β-Si3N4(0001) with 6.0 NH2 and 6.0 NH per nm², band of the skeletal bend at C bonded to O and Ru (mixed with the skeletal bend at Ru bonded to six C and N; the higher in wavenumber of 2 such; one mode per cell) at the reacting site after the step Ru(chd)(CO)3 → Ru(chd)(CO)2* + CO (chd = 1,3-cyclohexadiene), 1.5 nm² cell / r²SCAN+rVV10 (remark: the product may have lower forms; less sure, as it couples to atoms that were held) / contrib. of named motion to band: 43 %
alpha-cristobalite SiO₂ (101) surface carrying 4.9 × 10¹⁴ single silanols/cm², band of the torsion of OH bonded to Zr (one mode per cell) at the reacting site after the step Zr-O-H* + Hf(NMe2)4 → Zr-O-Hf(NMe2)3* + HNMe2 (earlier: ZrCl4 binds at O-H and loses Cl as HCl, then H2O replaces the grafted group's Cl with OH, releasing HCl (three times)), in-plane cell area of 1.6 nm² / r²SCAN+rVV10 (remark: the product may have lower forms; less sure, as it couples to atoms that were held) / contrib. of named motion to band: 46 %
clean p(2×2)-reconstructed Si(100) surface with asymmetric dimers, band of the torsion of CH3 bonded to N (mixed with the motion of the slab's own bonds; 3 modes per cell) at the reacting site after the step HfCp(NMe2)3 → Hf(C5H5)(NMe2)2* + NMe2*, in-plane cell area of 1.2 nm² / r²SCAN+rVV10 (remark: the product may have lower forms; less sure, as it couples to atoms that were held) / contrib. of named motion to band: 39 %
hydroxylated (-111) face of monoclinic-phase HfO₂ with singly coordinated OH at 2.3 nm⁻² and bridging OH at 2.3 nm⁻², band of the scissor of CH2 bonded to two C (mixed with the antisymmetric deformation of CH3 bonded to C; one mode per cell) at the reacting site after the step O-H* + Si(nPr)Cl3 → O-Si(nPr)Cl2* + HCl, in-plane cell area of 1.3 nm² / r²SCAN+rVV10 (remark: the product may have lower forms) / contrib. of named motion to band: 64 %
InGaZnO₄ (amorphous, surface OH: 6.9 nm⁻²), band of the skeletal bend at Si bonded to four O (mixed with the skeletal bend at O bonded to C and Si; the lower in wavenumber of 2 such; 5 modes per cell) at the reacting site after the step O-H* + Si(OEt)4 → O-Si(OEt)3* + EtOH, in-plane cell area of 1.2 nm² / r²SCAN+rVV10 (remark: one small patch, and a learned potential made the glass; the product may have lower forms; less sure, as it couples to atoms that were held) / contrib. of named motion to band: 33 %
bare (110)-oriented Mo, band of the up-and-down vibration of H bonded to three Mo (mixed with the in-plane vibration of H bonded to three Mo; the lower in wavenumber of 2 such; one mode per cell) at the reacting site after the step SiH3* → SiH2* + H* (earlier: SiH4 dissociates at its bond to H), in-plane cell area of 1.1 nm² / r²SCAN+rVV10 (remark: the product may have lower forms) / contrib. of named motion to band: 78 %